crystal & system & method & remark & P$_{ion}$ (formal charges) [μC/cm2] \\
\hline
perovskite CaTiO3 with 5 Hf for Ti in 8 formula units & one quasi-random cell, stress-free, space group P1, pseudocubic axes a ≤ b ≤ c & PBEsol & not checked against measurements; the cell is polar, so this may be a frozen ferroelectric's response; includes local shifts around the defects & 6.2 \\